Computed values

At the r2SCAN on rescaled PBEsol geometries level, a free-standing 1.19 nm thick (0001) film of Co (P63/mmc, no. 194) (6 atomic layers, with 9.6 F atoms/nm² adsorbed in an ordered layer on the top face, 300 K, current along [11-20]) (remark: not checked against measurements; for the clean film: a lower magnetic state may have been missed) shows a ballistic conductance normalised by that of the bare film for the same transport direction of 0.809. At the r²SCAN level, a free-standing 1.24 nm thick (111) film of Si2 Ti1 (Fddd, no. 70) (with a the shortest axis and c the longest, 20 atomic layers, both faces Si-terminated and cut 0.28 Å above the next Si layer, with 4.4 N atoms/nm² adsorbed in an ordered layer on the top face, 300 K, current along [1-10]) (remark: not checked against measurements; for the clean film: partly reconstructed from the ideal cut) shows a ballistic conductance normalised by that of the bare film for the same transport direction of 0.830. According to PBEsol on rescaled r2SCAN geometries, a free-standing 0.71 nm thick (111) film of Al3 Sc1 (Pm-3m, no. 221) (3 atomic layers, with 3.5 N atoms/nm² adsorbed in an ordered layer on the top face, 300 K, current along [1-21]) (remark: not checked against measurements; for the clean film: very sensitive to the Fermi level) has a ballistic conductance normalised by that of the bare film for the same transport direction of 1.73. According to RPBE on rescaled r2SCAN geometries, a free-standing 0.66 nm thick (100) film of Co1 Si1 (P213, no. 198) (12 atomic layers, both faces Co/Si-terminated and cut 0.87 Å above the next Co/Si layer, with 5.2 Cl atoms/nm² adsorbed in an ordered layer on the top face, 300 K, current along the more conductive in-plane <100> axis) (remark: not checked against measurements; a lower magnetic state may have been missed; functionals differ widely on its moments; for the clean film: very sensitive to the Fermi level) has a ballistic conductance normalised by that of the bare film for the same transport direction of 0.910.